{"compound": "Sc3RhO6", "space_group": "R-3", "system": "gap: HSE06, wavelength: 589, thickness: 500", "method": "an independent-particle absorption spectrum with spin-orbit coupling (PBE, with HSE06's shift)", "constringence including spin-orbit effects": 28.5}
{"compound": "LiPbBr3", "space_group": "R3c", "system": "gap: HSE06, wavelength: 589, thickness: 500", "method": "an independent-particle absorption spectrum with spin-orbit coupling (PBE, with HSE06's shift)", "constringence including spin-orbit effects": 12.3}
{"compound": "Pb2OF2", "space_group": "Pnma", "system": "gap: HSE06, wavelength: 589, thickness: 500", "method": "an independent-particle absorption spectrum with spin-orbit coupling (PBE, with HSE06's shift)", "constringence including spin-orbit effects": 19.1}